Calculated properties

formula, space group, case, functional, remark, result
non-crystalline GeSe₂, -, "reaction Ge-Se + H2S → Ge-SH + H-Se of one molecule with one Ge-Se bond, at one 2.39 Å bond picked as typical, with the attacked Ge bonded to 4 Se, and the leaving Se to 1 Se and 1 Ge at an angle of 102° to the bond", transition-state theory on r²SCAN+rVV10, not checked against measurements; a learned potential made the glass; the highest of 3 saddles; no tunnelling or back reaction, "log10 of the prefactor in s⁻¹ (including the zero-point term, 25 °C) 13.4; log10 of the rate constant in s⁻¹ (once the molecule is beside the bond, 400 °C) 8.0; log10 of the prefactor in s⁻¹ (including the zero-point term, 400 °C) 12.9; log10 of the rate constant in s⁻¹ (once the molecule is beside the bond, 900 °C) 9.9; log10 of the prefactor in s⁻¹ (including the zero-point term, 900 °C) 12.7"
wurtzite AlN, -, "sulfur-carbon pair (S_N–C_N), charge +1, spin 1/2, about Cs symmetry, nucleus: S with 4 Al at 2.21 to 2.30 Å, part of the defect, 2.96 Å from the atom with the most spin", HSE06, the isotropic part lacks core polarization, principal ³³S hyperfine value (smallest in size) 22.9 MHz; principal ³³S hyperfine value (middle in size) 23.2 MHz; principal ³³S hyperfine value (largest in size) 46.7 MHz
amorphous oxide of In and Ga in the atomic ratio 1:5, -, "Ga atom (bonded to 4 O; 2.91 Å from the defect) at interstitial H (charge -1; as H on metal; nearest metals In at 1.8 Å, Ga at 2.5 Å, Ga at 2.7 Å, Ga at 2.9 Å and Ga at 3.0 Å)", LAK on r²SCAN geometries, such values missed their lab check; a learned potential made the glass; usually not the lowest form at this charge, quadrupole coupling C_Q of ⁷¹Ga 10.8 MHz
β-Si₃N₄(0001) covered with NH₂ (6.0 nm⁻²) and NH (6.0 nm⁻²), -, "those unreacted N-H bonds that were held in place (22 per cell) around the step N-H* + SiMe2(NMe2)2 → N-SiMe(NMe2)2* + CH4, 1.5 nm² per periodic cell", finite-field PBEsol, not checked against measurements; the product may have lower forms; each bond is taken as a local mode, "summed infrared intensity of their stretches (after the step, field normal to the surface) 204 km/mol"
Si–N bond cleavage by aqueous OH⁻ in the silicon nitride cluster model SiF₃-NHSi(NH₂)₃, -, "with 3 extra explicit water molecules and 1 M etchant, via an associative route", ωB97M-V/SMD//B3LYP-D4, this method missed its lab check, electronic energy of the reactant complex relative to the separated reactants -56.8 kJ/mol; electronic energy of the first transition state relative to the separated reactants (Si-O forms and H transfer) -36.4 kJ/mol; electronic energy of the first intermediate relative to the separated reactants (adduct) -145.4 kJ/mol; electronic energy of the second transition state relative to the separated reactants (H transfer) -76.6 kJ/mol; electronic energy of the second intermediate relative to the separated reactants (adduct) -98.3 kJ/mol; electronic energy of the third transition state relative to the separated reactants (H transfer) -90.9 kJ/mol
pristine (0001) facet of Ti, -, "ordered monolayer of the phosphonic acid C8H19O3P (R-PO(OH)2 → RPO3H* + ½ H2, R = octyl), 4.49 molecules/nm², 1 per cell", rev-vdW-DF2, "this kind of calculation missed its lab check; r2SCAN+rVV10's magnetism here may be an artefact; such tilts were far too large; without spin, though the layer may be magnetic", tilt of the tails from the surface normal 36 degrees
the reaction CH3CH(CH3)OH* → CH3CH(CH2)OH* + H* on Mo(110) precovered with 1.1 PhMe per nm², -, 1.75 nm² cell, harmonic transition-state theory on optB88-vdW//rev-vdW-DF2, "the same calculation in rev-vdW-DF2 missed its lab check on clean surfaces' barriers; any barrier to entering the layer is left out; may be too fast, as any rise to the separated fragments isn't counted", "log10 of the reaction probability per collision from the gas (300 °C, if the layer doesn't block it) -2.1"
rutile TiO₂, -, "hydrogen-aluminum pair (Hᵢ–Al_Ti), charge +1, spin 1/2, about C1 symmetry, nucleus: O with 2 Ti at 1.86 to 2.06 Å and 1 Al at 1.90 Å, 2.66 Å from the atom with the most spin", PBEsol on HSE06 geometries, -, isotropic ¹⁷O hyperfine coupling a -4.16 MHz; axial ¹⁷O hyperfine coupling b (A∥ = a + 2b) -6.40 MHz; quadrupole coupling eQVzz/h of ¹⁷O -1.59 MHz; net spin on the atom (in its Voronoi cell) 0.040 electrons
"polar orthorhombic Hf₀.₅Zr₀.₅O₂ (Pca2₁) with N on 3.12% of anion sites, charge-compensated by vacancies on 1.56% of O sites", -, "(111) layer strained biaxially by +2%, random alloy modelled by a single Hf₁₆Zr₁₆O₆₁N₂ SQS, no domain walls, long axis as 1 and polarization direction as 3, fluorite taken as the nonpolar reference", PBEsol, not checked against measurements, elastic constant C11 308 GPa; elastic constant C22 361 GPa; elastic constant C33 369 GPa; elastic constant C23 115 GPa; elastic constant C13 87 GPa; elastic constant C12 111 GPa
wurtzite ZnO, P63mc, "Mn on Zn's site, charge 0, spin 5/2, about C3v symmetry, nucleus: O with 3 Zn at 1.96 to 1.97 Å and 1 Mn at 2.03 Å, 2.03 Å from the atom with the most spin, mean of 3 alike", HSE06, -, principal ¹⁷O hyperfine value (smallest in size) -5.53 MHz; principal ¹⁷O hyperfine value (middle in size) -5.67 MHz; principal ¹⁷O hyperfine value (largest in size) -7.37 MHz; core-polarization part of the isotropic ¹⁷O hyperfine coupling 1.27 MHz
Ru(EtCp)2 adsorbed on Ru(0001) precovered with 3.8 CO per nm², -, 1.59 nm² cell, r²SCAN+rVV10//rev-vdW-DF2, the same calculation in rev-vdW-DF2 missed its lab check on clean surfaces, adsorption energy (negative if bound) -2.12 eV; change in adsorption energy from the clean surface (positive if weaker) -0.29 eV
amorphous oxide of Ga and Zn in the atomic ratio 5:1, -, "O atom (bonded to 2 Ga and 1 Zn; 2.88 Å from the defect) at an O vacancy (charge 0; the missing O was bonded to 3 Ga; nearest metals Ga at 1.5 Å, Ga at 1.7 Å, Ga at 2.9 Å, Ga at 3.0 Å and Zn at 3.5 Å)", LAK on r²SCAN geometries, such values missed their lab check; a learned potential made the glass, quadrupole coupling C_Q of ¹⁷O 4.89 MHz